DFT results

| Crystal | Symmetry | System | Functional | Remark | Result |
|---|---|---|---|---|---|
| Rb3K2LiBi2 | R-3m | - | DFT (r2SCAN) | doubtful | harmonic mean of the directional hole effective masses 1.131 m_e |
| ThOHCl | R-3m | - | r²SCAN+D3(BJ) | - | harmonic mean of the directional hole effective masses 0.938 m_e |
| Mo2S3Te | C2/m, monoclinic | isolated sheet, number of layers: 2 | rVV10 | - | harmonic mean of the directional hole effective masses 2.325 m_e |
| Ge3Si3N8 | Cc, monoclinic | - | r²SCAN+D3(BJ) | doubtful | harmonic mean of the directional hole effective masses 1.297 m_e |
| Al8As3PSb4 | C2, monoclinic | - | DFT (PBEsol) | - | harmonic mean of the directional hole effective masses 0.239 m_e; energy relative to the composition-weighted average of Al2AsSb and Al2PSb in their I-42d forms 1.334 meV atom⁻¹ |
| MgZn2Cd3S2Se4 | Cm, monoclinic | - | DFT (r2SCAN) | - | harmonic mean of the directional hole effective masses 0.383 m_e; energy relative to the composition-weighted average of MgZn5S2Se4 and MgCd5S2Se4 in their Cm forms 1.973 meV atom⁻¹ |
| CsPb2Cl5 | Immm, orthorhombic | - | DFT (r2SCAN) | - | harmonic mean of the directional hole effective masses 1.890 m_e |
| AlSiS3 | P-31m, trigonal | - | rev-vdW-DF2 | - | harmonic mean of the directional hole effective masses 1.217 m_e; G_VRH 22.86 GPa; E_VRH 57.87 GPa; elastic tensor component C11 162.4 GPa; elastic tensor component C12 39.57 GPa; elastic tensor component C13 7.81 GPa |
| Tl2HgBr4 | C2/m | - | AM05 | doubtful: it relaxed to a cell whose proportions differ from the given one's by over 8% | harmonic mean of the directional hole effective masses 0.987 m_e; G_VRH 5.81 GPa; E_VRH 14.90 GPa; polycrystalline Poisson's ratio ν (Hill average) 0.281; longitudinal sound speed in the polycrystalline material 1.706 km/s |
| Sr2ZnO2I2 | I4/mmm, tetragonal | isolated sheet, 1 ML | EV93 | - | harmonic mean of the directional hole effective masses 0.511 m_e |
| Sr2TeSe5 | Cmm2, orthorhombic | - | r²SCAN+rVV10 | - | harmonic mean of the directional hole effective masses 0.634 m_e; 50th-percentile optical transition energy 3.689 eV; energy relative to the composition-weighted average of SrTe3 and SrSe3 in their P-421m forms -28.64 meV atom⁻¹ |
| SrY2F8 | C2, monoclinic | - | r²SCAN+SOC | doubtful | harmonic mean of the directional hole effective masses 2.804 m_e |
| Ga2BiSbO8 | Cmmm, orthorhombic | - | DFT (r2SCAN) | - | harmonic mean of the directional hole effective masses 1.399 m_e |
| Sn2Ge3Se2Te3 | R3m, rhombohedral | - | DFT (PBEsol) | doubtful: the gap is so narrow that the bands may be inverted | harmonic mean of the directional hole effective masses 0.151 m_e |
| MgCd2Cl6 | C2/m, monoclinic | isolated sheet, number of layers: 3 | DFT-LDA | - | harmonic mean of the directional hole effective masses 2.660 m_e |
| Ta2RuPdSn2 | I-42d, tetragonal | - | DFT (r2SCAN) | - | harmonic mean of the directional hole effective masses 1.401 m_e; G_VRH 70.65 GPa; E_VRH 186.3 GPa; elastic tensor component C11 252.2 GPa; elastic tensor component C12 128.9 GPa; elastic tensor component C13 129.8 GPa |